Simulation summary

Within r2SCAN meta-GGA, PrVO4 (I41/a) (remark: 4f moments left out) is found to have a magnetization M of 0.00 μ_B/atom.